{"compound": "Dy₂Pt₅Si₂", "space_group": "#123", "method": "PET-OMat-S (machine-learned potential)", "formation enthalpy [eV per atom]": -1.1}
{"compound": "Na₅InF₈", "space_group": "#82", "method": "rSCAN", "remark": "doubtful: it includes the strain energy of another functional's geometry", "formation enthalpy [eV per atom]": -2.9}
{"compound": "Pb₂HfNbO₆", "space_group": "#107", "method": "DFT (PBEsol)", "formation enthalpy [eV per atom]": -2.3}
{"compound": "HoY₂O₄I", "space_group": "#123", "method": "DFT (PBEsol)", "formation enthalpy [eV per atom]": -3.2}